DFT results

[rev-vdW-DF2] ordered WS1.5Se0.5 (Pm, monoclinic), isolated sheet, 2-layer slab: hole effective mass m_h* harmonically averaged over directions = 1.119 m₀
[rSCAN] chromium boride (CrB4) (Immm, orthorhombic): density of states N(E) averaged over approximately E_F ± 0.4 eV = 0.120 states/eV per atom
[GGA-PBE] ZrTiSi4 (C2/m), (110) surface, 10.5 Å film (remark: doubtful: it includes the strain energy of another functional's geometry): γ_surf = 1.80 J/m^2
[GGA-PBEsol] Y2HfGeO7 (Cm): lattice parameter along the a axis = 6.857 Å, b = 9.258 Å, c = 5.270 Å, calculated density = 5.474 g/cm^3, average nearest-neighbor distance = 1.908 Å, β angle of the conventional unit cell = 101.2 degrees
[GGA-PBE] NaLiCl2 (P4/mmm): atomic volume = 20.5 Å^3/atom
[HSE06@PBE] lithium niobium bismuth oxide (Li2NbBiO6) (R-3, rhombohedral), (11-20) surface, 7.8 Å thick film: ionization potential = 8.35 eV
[r2SCAN+D3(BJ)] aluminum selenide (AlSe) (C2/m, monoclinic): formation energy per atom = -0.75 eV per atom
[DFT-LDA] 1T-TaS2, P_S defect, sublattice concentration 1/18 (remark: doubtful: it includes the strain energy of another functional's geometry): energy of substitution = 1.51 eV
[EAM (force field)] intermetallic Fe3Pt6NiAg2 (C2/m, monoclinic): shear modulus (VRH average) = 66.07 GPa, Hill-averaged Young's modulus = 180.5 GPa, maximum zone-centre vibrational frequency of the computational cell = 234.6 cm^-1, mixing enthalpy with respect to P4/mmm FePt2Ni and P4/mmm FePt2Ag = 11.22 meV per atom, Poisson's ratio ν_H in the Hill approximation = 0.366, longitudinal wave velocity of the polycrystalline aggregate = 4.380 km s⁻¹
[DFT-LDA] palladium copper arsenide (PdCu3As2) (P-4m2, tetragonal), (001) surface, 5.9 Å thick film: average nearest-neighbor distance = 2.578 Å, film thickness (nucleus to nucleus) = 3.698 Å, minimum nearest-neighbour distance = 2.547 Å
[MACE-MPA-0 (machine-learned potential)] NaCl-type LaSb (110) surface, 6.8 Å thick film: γ_surf = 0.94 J/m^2
[GGA-PBEsol] ScInN2 (Pm) (remark: doubtful: it relaxed to a cell whose proportions differ from the given one's by over 8%): theoretical largest gap near E_F = 0.762 eV, theoretical highest occupied to lowest unoccupied eigenvalue gap = 0.762 eV
[mBJ] TaSbO5 (Cc, monoclinic): average electron effective mass = 0.74 m₀
[GGA-PBE] titanium vanadium oxide (TiVO4) (Cmmm, orthorhombic), (010) surface, 9.9 Å thick film: density of states N(E) averaged over approximately E_F ± 0.2 eV = 0.344 states/eV per atom, electron spin polarization in an energy window around E_F = 99.92 %, largest local spin magnetic moment μ_spin = 1.103 Bohr magnetons
[SevenNet-l3i5+D3(BJ) (machine-learned potential)] scandium gallium oxide (ScGaO3) (R3c, rhombohedral): formation energy per atom = -2.73 eV per atom
[SevenNet-0 (machine-learned potential)] intermetallic AgAuCu3Al5 (Cm, monoclinic): formation energy per atom = -0.22 eV per atom
[GGA-PBE] NbMn (Cmmm): magnetic moment = 0.27 Bohr magnetons per atom
[PET-MAD-S 1.6 (machine-learned potential)] intermetallic RhCuAl4 (100) surface (I422, tetragonal), 9.0 Å thick film: γ_surf = 1.68 J/m^2
[GGA-PBEsol] Al2B3As5 (R3m, rhombohedral): atomic volume = 17.2 Å^3/atom
[MS2] intermetallic ScLiSn (F-43m, cubic), Va_Sc (q = 0) defect, cell size N_atoms = 24: density of states N(E) averaged over approximately E_F ± 0.4 eV = 0.363 states/eV per atom
[GGA-PBE] B2 CsI (110) surface, 13.2 Å thick film: ionization potential = 4.95 eV [experimental value: CsI (Pm-3m): ionisation energy 6.4 eV (photoemission threshold)]
[LAK] B1 PbS (001) surface, 11.8 Å thick film (remark: doubtful: it includes the strain energy of another functional's geometry): γ_surf = 0.17 J/m^2
[WC] rhombohedral GaF3, Ga_i (q = 0) defect, 32-atom supercell, F-rich conditions (remark: doubtful: it includes the strain energy of another functional's geometry): E_f = 13.77 eV
[GGA-PBEsol] calcium zinc manganese selenide (CaZnMn4Se8) (F-43m, cubic) (remark: not the ground state): density of states N(E) averaged over approximately E_F ± 0.4 eV = 0.529 states/eV per atom, electron spin polarization in an energy window around E_F = 53.01 %, largest local spin magnetic moment μ_spin = 3.730 Bohr magnetons
[PET-OMat-S+D3(BJ) (machine-learned potential)] ordered SnSe0.75S1.25 (Cm, monoclinic) (remark: without LO-TO splitting): top zone-centre optical mode = 314 cm^-1
[SevenNet-0 (machine-learned potential)] yttrium niobium oxide (Y3NbO7) (Cmcm, orthorhombic): formation energy per atom = -3.30 eV per atom
[GGA-PBEsol] lithium niobite (NbLiO2): theoretical largest gap near E_F = 1.668 eV, theoretical highest occupied to lowest unoccupied eigenvalue gap = 1.668 eV
[RPBE] Si-III (110) surface, d_slab = 7.1 Å, hydrogen termination: ionization potential = 4.65 eV
[EAM (force field)] intermetallic Fe2CoAu (Pmmm, orthorhombic) (remark: doubtful: it relaxed to a cell whose proportions differ from the given one's by over 8%): atomic volume = 12.8 Å^3/atom
[MACE-MPA-0 (machine-learned potential)] Ga6P3Sb2As (Pm, monoclinic): longitudinal wave velocity of the polycrystalline aggregate = 4.717 km s⁻¹, isotropic aggregate V_S = 2.635 km s⁻¹, Debye characteristic temperature from elastic data = 302.6 K
[PET-MAD-S 1.6 (machine-learned potential)] Ga4As3N (P-43m, cubic), P_As defect, sublattice concentration 1/12: energy of substitution = -0.25 eV
[EAM (force field)] intermetallic MgAl2 (010) surface (Cmmm, orthorhombic), 6.3 Å thick film: γ_surf = 0.72 J/m^2